Sn₃Si₈Ge [P31m, trigonal] / r²SCAN / lattice constant a: 6.996 Å / lattice constant c: 6.708 Å